Computed values

compound & symmetry & case & functional & remark & result \\
\hline
decomposition step of surface-bound cyclic C(CH$_3$)CH$_2$CH$_2$CH$_2$CH$_2$CH$_2$ to cyclic C(CH$_3$)CH$_2$CH$_2$CH$_2$CH$_2$CH plus adsorbed H on Mo(110) & - & - & RPBE//rev-vdW-DF2 & - & barrier height from the adsorbed reactant to the transition state 0.32 eV \\
the gas-phase reaction GeH2(OMe2) → GeH2 + Me2O & - & - & PBE0-D3(BJ) & not checked against measurements & BDE_298 69.4 kJ/mol; reaction entropy ΔS$_r$ (298 K, 1 bar) 133 J/(mol K) \\
Al$_5$Mo & R$\bar{3}$c & aluminum–molybdenum divacancy & RPBE & not checked against measurements & E$_b$ for Al vacancy and Mo vacancy (positive if bound) 0.06 eV \\
amorphous oxide of Ga and Zn in the atomic ratio 1:2 & - & O atom (bonded to 1 Ga and 2 Zn at 1.80 to 1.94 Å) (the lower in coupling of 2 such), quenched, defect-free, sample ID 2 & r²SCAN & such values missed their lab check; a learned potential made the glass & nuclear quadrupole coupling constant C_Q of ¹⁷O 4.99 MHz; asymmetry parameter η of the electric field gradient tensor 0.56 \\